{"formula": "CdPdScZn", "sg": "F-43m", "xc": "WC", "E_form [eV atom⁻¹]": -0.47}
{"formula": "GeMgV", "sg": "P4/nmm", "case": "at a pressure of 4 GPa", "xc": "r2SCAN", "cell length a [Å]": 3.777, "c-axis length [Å]": 6.728, "mass density [g/cm3]": 5.117, "average nearest-neighbor distance [Å]": 2.605, "shortest bond length from V to its first coordination sphere [Å]": 2.553, "longest V bond length in the first coordination shell [Å]": 2.976}
{"formula": "AsCaN", "sg": "P21/m", "xc": "PET-OMAD-S (machine-learned potential)", "bulk modulus K [GPa]": 63}
{"formula": "D022 MoNi3", "sg": "I4/mmm", "xc": "r2SCAN", "ρ(300 K) [μΩ-cm]": 19.6}
{"formula": "Ba2O6TaTl", "sg": "Fm-3m", "xc": "HSE06", "cell length a [Å]": 8.410, "mass density [g/cm3]": 8.441, "average nearest-neighbor distance [Å]": 2.204, "experimental value": "a = 8.42 Å (ordered perovskite)"}
{"formula": "CuGa3Sb2Te2", "sg": "P-4m2", "xc": "rev-vdW-DF2", "E_form [eV atom⁻¹]": -0.18}
{"formula": "ScSnZr4", "sg": "Cmmm", "xc": "HSE12s", "volume [A^3/atom]": 23.1}
{"formula": "B2Ga5InN8", "sg": "R3m", "xc": "PBEsol", "remark": "doubtful", "total (electronic + ionic) dielectric constant": 16.7}